DFT results

[vdW-DF-cx] (001) MgO surface in Fm-3m, no. 225, 8.4 Å film: E_surf = 1.3 J/m2 [experiment: surface energy 1.2 J/m² ((001) face, extrapolated to 0 K)]
[DFT (PBEsol)] CdZnTe2 in P3m1, (11-20) surface, 6.6 Å film: E_surf = 0.3 J/m2
[SevenNet-l3i5 (machine-learned potential)] (100) Cu2Sb-type MnAlGe surface in P4/nmm, no. 129, 5.8 Å film: E_surf = 1.3 J/m2
[DFT (PBEsol)] (11-20) NiAs-type CrSb surface, 3.9 Å film: E_surf = 1.0 J/m2
[DFT (PBE)] (110) CoNiAl2 surface in P4/mmm, no. 123, 8.0 Å film (remark: doubtful: it includes the strain energy of another functional's geometry): E_surf = 1.8 J/m2
[DFT (PBEsol)] Cs2InAlBr4Cl2 in I4/mmm, (100) surface, 7.9 Å film (remark: doubtful: the cells may differ in a second way, such as a distortion that only some of them made, so their differences needn't come from the stated change): E_surf = 0.1 J/m2
[DFT (PBE)] (10-10) WN surface in P6_3mc, no. 186, 10.1 Å film: E_surf = 1.0 J/m2
[DFT (PBEsol)] (010) BiF3 surface in Pnma, no. 62, 3.6 Å film: E_surf = 0.3 J/m2